First-principles data

Calculations on TiVO4 (No. 119) (-1.2% equibiaxial strain in (110)) with DFT (PBEsol) yield a lattice constant a of 3.744 Å, a lattice constant c of 9.250 Å, a density of 4.170 g/cm³, a mean distance to the nearest neighbour of 1.906 Å, a shortest distance from V to its first shell of neighbours of 1.899 Å and a longest distance from V to its first shell of neighbours of 1.918 Å.